Formula	Space group	System	Method	Remark	Result	measured
F2 Ta1 Te1	Immm	-	HSE06+D3	-	computed smallest direct gap 1.57 eV; volumetric mass density 7.32 g/cc; energy relative to competing phases 177 meV/atom	-
Cl1 Ga1 Zr1	P4/nmm	-	r²SCAN+rVV10	-	volumetric mass density 5.66 g/cc; atomisation energy per atom 4.50 eV per atom; total DOS at the Fermi energy 0.293 per eV per atom	-
N,N,N′,N′,1,1-hexamethylsilanediamine at 280 °C	-	-	B3LYP-D3(BJ) energies with OrbMol vibrations in transition-state theory and a hole-coating simulation	-	log₁₀ θ (slower surface) -8.30	-
threefold vacancy beside Ti and Sc in HfO2 at Δμ(O) = −2.6 eV	-	-	our DFT code (r²SCAN, Freysoldt)	-	structural relaxation energy associated with the first electron 0.996 eV; optical trap depth of the first electron 2.61 eV; binding energy E_bind 1.36 eV	-
Sb in Cu at 350 °C and −1.5 GPa	-	-	PBEsol barriers and modes in the five-frequency model	positive pressure is hydrostatic tension	log₁₀ solute diffusivity (cm²/s) -16.53	-
Na2 O1	Fm3̄m	-	DFT-r2SCAN	-	magnetic moment 0.00 μ_B/atom	-
LiSc2CCl2	P-3m1	face: (0 0 1)	DFT-r2SCAN	-	surface energy weighted by Wulff facet area fractions 0.70 J/m²; percentage of total facet area from the dominant form in the equilibrium morphology 61 %; flatness of the equilibrium crystal shape 1.77; Wulff shape elongation 1; sphericity Ψ of the equilibrium particle shape 0.82; 5 nm particle formation energy -1.504 eV per atom	-
F22 Pb8 Zn3	P1̄	element: F, temperature: 800, vacancies: 0	PET-MAD, by classical dynamics	-	log10 of the F tracer diffusivity D* (or its upper limit) from 800 K MD simulations of the pristine crystal with a universal ML force field -5.68 cm²/s; decimal logarithm of the perfect-crystal fluorine-ion conductivity at 800 K (universal-potential molecular dynamics, estimate or upper limit) -0.36 S/cm	-
Si: the Si(001) surface with 1 P and 1 H added, and 3 Si removed, structure ed28ac	-	-	our DFT code (PBEsol)	-	energy referenced to the starting point -0.18 eV	-
Cs2TeF6	P63mc	-	r²SCAN+rVV10	-	ΔEf -2.70 eV per atom	-
niobium-doped WS₂ with a dopant concentration of 10^20.7 cm⁻³, annealed at 600 °C after growth at 1100 °C, an anion share of 1 and a hydrogen partial pressure of 10^−4 bar	-	-	VASP (PBEsol with hybrid band edges)	hydrogen from H2 or its compound with the anion, whichever gives it the lower chemical potential; in holes, at the solubility limit	base-10 logarithm of the doping limit per cm³ 20.42	-
Cu3Pd/Cu(111), 50 °C	-	-	VASP (RPBE)	-	minimum site-exchange energy with the second layer 0.07 eV; adsorbate–substrate stretch frequency of on-top CO 384 cm⁻¹; adsorbate desorption temperature 208 K; CO surface coverage 0.050 ML	-
B2 Ir1 Pt2	P6₃/mmc	-	the learned potential PET-MAD, at its own relaxed structure and not DFT's	-	equilibrium volume predicted by a machine-learned interatomic potential 12.11 Å^3/atom; MLIP formation energy (MLIP-relaxed structures) -0.209 eV per atom; machine-learned force field energy above the hull of competing phases at MLFF-optimised geometries 74 meV/atom	-
half-Heusler NbIrSn	-	-	DFT-r2SCAN	-	volumetric mass density 11.24 g/cc; energy relative to competing phases -241 meV/atom; atomisation energy per atom 6.26 eV per atom	-
alpha-AlO(OH)	-	-	r²SCAN+rVV10	-	ΔEf -2.55 eV per atom	formation enthalpy -238.6 kcal/mol (diaspore)
As2 Ca1 Ni2	I4/mmm	(114) surface, no spin	DFT-PBE	-	E_surf 0.77 J/m²	-